With r2SCAN+U, we obtain for InCr(BO<sub>3</sub>)<sub>2</sub> [R-3, rhombohedral] a bulk over shear modulus of 2.00, a longitudinal sound speed of 8.06 km/s, a transverse sound speed of 4.42 km/s, a mean sound speed of 4.93 km/s, a Debye temperature of 691 K and a minimum lattice thermal conductivity of 2.1 W/(m K).

With r2SCAN+rVV10, we obtain for Sb<sub>4</sub>Te<sub>3</sub>Se<sub>3</sub> [Cm, monoclinic] a bulk over shear modulus of 1.58, a longitudinal sound speed of 3.10 km/s, a transverse sound speed of 1.82 km/s, a mean sound speed of 2.01 km/s, a Debye temperature of 193 K and a minimum lattice thermal conductivity of 0.39 W/(m K).

Calculations on Ta<sub>3</sub>C [R-3m, rhombohedral] with r2SCAN meta-GGA (remark: metallic, and in good metals electrons carry most of the heat) yield a bulk over shear modulus of 4.62, a longitudinal sound speed of 4.53 km/s, a transverse sound speed of 1.86 km/s, a mean sound speed of 2.10 km/s, a Debye temperature of 253 K and a minimum lattice thermal conductivity of 0.75 W/(m K).

Calculations on Rb2Cr2US6 [C2/m] with r2SCAN+rVV10 yield a bulk over shear modulus of 2.01, a longitudinal sound speed of 4.18 km/s, a transverse sound speed of 2.29 km/s, a mean sound speed of 2.55 km/s, a Debye temperature of 261 K and a minimum lattice thermal conductivity of 0.57 W/(m K).

Calculations on K2MgCdSb2 [P-4m2] with r2SCAN+rVV10 yield a bulk over shear modulus of 1.70, a longitudinal sound speed of 3.45 km/s, a transverse sound speed of 1.98 km/s, a mean sound speed of 2.20 km/s, a Debye temperature of 208 K and a minimum lattice thermal conductivity of 0.42 W/(m K).

Calculations on LaMnCrO<sub>6</sub> [P-31c, trigonal] with r2SCAN+U yield a bulk over shear modulus of 2.84, a longitudinal sound speed of 6.62 km/s, a transverse sound speed of 3.24 km/s, a mean sound speed of 3.64 km/s, a Debye temperature of 471 K and a minimum lattice thermal conductivity of 1.4 W/(m K).

Calculations on defect chalcopyrite mercury gallium telluride [I-4, tetragonal] with r2SCAN+rVV10 yield a bulk over shear modulus of 1.81, a longitudinal sound speed of 3.04 km/s, a transverse sound speed of 1.72 km/s, a mean sound speed of 1.91 km/s, a Debye temperature of 179 K and a minimum lattice thermal conductivity of 0.36 W/(m K).

With r2SCAN meta-GGA, we obtain for YRh<sub>2</sub>Si [Cmcm, orthorhombic] (remark: metallic, and in good metals electrons carry most of the heat) a bulk over shear modulus of 2.95, a longitudinal sound speed of 5.47 km/s, a transverse sound speed of 2.64 km/s, a mean sound speed of 2.97 km/s, a Debye temperature of 340 K and a minimum lattice thermal conductivity of 0.89 W/(m K).

Calculations on uranyl divanadate (U<sub>2</sub>V<sub>2</sub>O<sub>11</sub>) [P2<sub>1</sub>/c, monoclinic] with r2SCAN meta-GGA yield a bulk over shear modulus of 1.92, a longitudinal sound speed of 3.66 km/s, a transverse sound speed of 2.03 km/s, a mean sound speed of 2.26 km/s, a Debye temperature of 266 K and a minimum lattice thermal conductivity of 0.67 W/(m K).

With r2SCAN+rVV10, we obtain for C18H8N2 [P21/c] a bulk over shear modulus of 2.00, a longitudinal sound speed of 3.74 km/s, a transverse sound speed of 2.05 km/s, a mean sound speed of 2.28 km/s, a Debye temperature of 305 K and a minimum lattice thermal conductivity of 0.88 W/(m K).

Calculations on Sc<sub>2</sub>InSb [I-4m2, tetragonal] with r2SCAN meta-GGA (remark: metallic, and in good metals electrons carry most of the heat) yield a bulk over shear modulus of 1.75, a longitudinal sound speed of 4.69 km/s, a transverse sound speed of 2.67 km/s, a mean sound speed of 2.97 km/s, a Debye temperature of 312 K and a minimum lattice thermal conductivity of 0.69 W/(m K).

With r2SCAN+rVV10, we obtain for La<sub>8</sub>GeP<sub>3</sub>Te<sub>4</sub> [R-3m, rhombohedral] (remark: metallic, and in good metals electrons carry most of the heat) a bulk over shear modulus of 1.77, a longitudinal sound speed of 4.41 km/s, a transverse sound speed of 2.50 km/s, a mean sound speed of 2.78 km/s, a Debye temperature of 264 K and a minimum lattice thermal conductivity of 0.53 W/(m K).

With r2SCAN+rVV10, we obtain for C<sub>6</sub>H<sub>15</sub>AgF<sub>6</sub>N<sub>3</sub>P [P-1, triclinic] a bulk over shear modulus of 2.54, a longitudinal sound speed of 3.54 km/s, a transverse sound speed of 1.80 km/s, a mean sound speed of 2.01 km/s, a Debye temperature of 294 K and a minimum lattice thermal conductivity of 0.95 W/(m K).

With r2SCAN meta-GGA, we obtain for Lu<sub>3</sub>Cu<sub>4</sub>Ge<sub>4</sub> [Immm, orthorhombic] (remark: metallic, and in good metals electrons carry most of the heat) a bulk over shear modulus of 1.50, a longitudinal sound speed of 4.70 km/s, a transverse sound speed of 2.79 km/s, a mean sound speed of 3.09 km/s, a Debye temperature of 361 K and a minimum lattice thermal conductivity of 0.88 W/(m K).

Calculations on Zr<sub>4</sub>MoPt [F-43m, cubic] with r2SCAN meta-GGA (remark: metallic, and in good metals electrons carry most of the heat) yield a bulk over shear modulus of 3.44, a longitudinal sound speed of 4.64 km/s, a transverse sound speed of 2.12 km/s, a mean sound speed of 2.39 km/s, a Debye temperature of 257 K and a minimum lattice thermal conductivity of 0.64 W/(m K).

With r2SCAN meta-GGA, we obtain for Ag<sub>3</sub>P<sub>11</sub> [Cm, monoclinic] a bulk over shear modulus of 1.63, a longitudinal sound speed of 5.29 km/s, a transverse sound speed of 3.08 km/s, a mean sound speed of 3.41 km/s, a Debye temperature of 371 K and a minimum lattice thermal conductivity of 0.85 W/(m K).

Calculations on MgCoNi [Amm2, orthorhombic] with r2SCAN meta-GGA (remark: metallic, and in good metals electrons carry most of the heat) yield a bulk over shear modulus of 2.07, a longitudinal sound speed of 5.89 km/s, a transverse sound speed of 3.19 km/s, a mean sound speed of 3.56 km/s, a Debye temperature of 451 K and a minimum lattice thermal conductivity of 1.2 W/(m K).

Calculations on Ag<sub>2</sub>CuPtO<sub>4</sub> [P2/m, monoclinic] with r2SCAN meta-GGA yield a bulk over shear modulus of 4.37, a longitudinal sound speed of 4.62 km/s, a transverse sound speed of 1.93 km/s, a mean sound speed of 2.19 km/s, a Debye temperature of 276 K and a minimum lattice thermal conductivity of 0.85 W/(m K).

With r2SCAN meta-GGA, we obtain for RhGeS [P2<sub>1</sub>, monoclinic] a bulk over shear modulus of 1.64, a longitudinal sound speed of 6.08 km/s, a transverse sound speed of 3.53 km/s, a mean sound speed of 3.92 km/s, a Debye temperature of 459 K and a minimum lattice thermal conductivity of 1.1 W/(m K).

With r2SCAN meta-GGA, we obtain for ScRuIn [I4mm, tetragonal] a bulk over shear modulus of 1.82, a longitudinal sound speed of 5.20 km/s, a transverse sound speed of 2.93 km/s, a mean sound speed of 3.26 km/s, a Debye temperature of 369 K and a minimum lattice thermal conductivity of 0.89 W/(m K).

With r2SCAN meta-GGA, we obtain for MnFe<sub>2</sub>Ga<sub>3</sub> [Cmmm, orthorhombic] (remark: metallic, and in good metals electrons carry most of the heat) a bulk over shear modulus of 1.93, a longitudinal sound speed of 5.23 km/s, a transverse sound speed of 2.90 km/s, a mean sound speed of 3.23 km/s, a Debye temperature of 406 K and a minimum lattice thermal conductivity of 1.1 W/(m K).

Calculations on Y<sub>6</sub>CO<sub>3</sub>N<sub>2</sub> [C2/m, monoclinic] with r2SCAN meta-GGA (remark: metallic, and in good metals electrons carry most of the heat) yield a bulk over shear modulus of 1.43, a longitudinal sound speed of 7.15 km/s, a transverse sound speed of 4.30 km/s, a mean sound speed of 4.76 km/s, a Debye temperature of 580 K and a minimum lattice thermal conductivity of 1.5 W/(m K).

With r2SCAN meta-GGA, we obtain for Tb2Ni12P7 [P-6] (remark: metallic, and in good metals electrons carry most of the heat) a bulk over shear modulus of 2.34, a longitudinal sound speed of 6.03 km/s, a transverse sound speed of 3.15 km/s, a mean sound speed of 3.52 km/s, a Debye temperature of 455 K and a minimum lattice thermal conductivity of 1.3 W/(m K).

With r2SCAN meta-GGA, we obtain for Fe<sub>2</sub>Ni<sub>9</sub>Sn [P4/mmm, tetragonal] (remark: metallic, and in good metals electrons carry most of the heat) a bulk over shear modulus of 2.08, a longitudinal sound speed of 5.98 km/s, a transverse sound speed of 3.24 km/s, a mean sound speed of 3.61 km/s, a Debye temperature of 477 K and a minimum lattice thermal conductivity of 1.4 W/(m K).

With r2SCAN meta-GGA, we obtain for ZrFe<sub>2</sub>SiC [Cmcm, orthorhombic] (remark: metallic, and in good metals electrons carry most of the heat) a bulk over shear modulus of 2.07, a longitudinal sound speed of 6.74 km/s, a transverse sound speed of 3.66 km/s, a mean sound speed of 4.08 km/s, a Debye temperature of 523 K and a minimum lattice thermal conductivity of 1.4 W/(m K).

With r2SCAN meta-GGA, we obtain for LaZnAl<sub>6</sub> [P4/mmm, tetragonal] (remark: metallic, and in good metals electrons carry most of the heat) a bulk over shear modulus of 1.73, a longitudinal sound speed of 5.84 km/s, a transverse sound speed of 3.34 km/s, a mean sound speed of 3.71 km/s, a Debye temperature of 406 K and a minimum lattice thermal conductivity of 0.94 W/(m K).

With r2SCAN+rVV10, we obtain for RbInBr<sub>3</sub> [P-3, trigonal] a bulk over shear modulus of 2.35, a longitudinal sound speed of 2.40 km/s, a transverse sound speed of 1.25 km/s, a mean sound speed of 1.40 km/s, a Debye temperature of 127 K and a minimum lattice thermal conductivity of 0.25 W/(m K).

With r2SCAN+U, we obtain for Ni<sub>5</sub>Cr(PO<sub>4</sub>)<sub>6</sub> [R3, rhombohedral] a bulk over shear modulus of 2.17, a longitudinal sound speed of 7.01 km/s, a transverse sound speed of 3.74 km/s, a mean sound speed of 4.18 km/s, a Debye temperature of 549 K and a minimum lattice thermal conductivity of 1.6 W/(m K).

Calculations on Ba<sub>2</sub>Pb<sub>3</sub>O<sub>8</sub> [C2/m, monoclinic] with r2SCAN meta-GGA yield a bulk over shear modulus of 3.14, a longitudinal sound speed of 4.11 km/s, a transverse sound speed of 1.94 km/s, a mean sound speed of 2.19 km/s, a Debye temperature of 249 K and a minimum lattice thermal conductivity of 0.65 W/(m K).

With r2SCAN+rVV10, we obtain for hafnium diselenide (HfSe<sub>2</sub>) [R-3m, rhombohedral] a bulk over shear modulus of 1.83, a longitudinal sound speed of 2.85 km/s, a transverse sound speed of 1.60 km/s, a mean sound speed of 1.78 km/s, a Debye temperature of 179 K and a minimum lattice thermal conductivity of 0.38 W/(m K).

With r2SCAN meta-GGA, we obtain for Fe<sub>2</sub>PdAl<sub>2</sub>B<sub>2</sub> [Cmmm, orthorhombic] (remark: metallic, and in good metals electrons carry most of the heat) a bulk over shear modulus of 1.81, a longitudinal sound speed of 7.25 km/s, a transverse sound speed of 4.09 km/s, a mean sound speed of 4.55 km/s, a Debye temperature of 617 K and a minimum lattice thermal conductivity of 1.8 W/(m K).

With r2SCAN meta-GGA, we obtain for Hf<sub>2</sub>Co<sub>2</sub>Al [Immm, orthorhombic] (remark: metallic, and in good metals electrons carry most of the heat) a bulk over shear modulus of 2.64, a longitudinal sound speed of 4.70 km/s, a transverse sound speed of 2.36 km/s, a mean sound speed of 2.64 km/s, a Debye temperature of 316 K and a minimum lattice thermal conductivity of 0.84 W/(m K).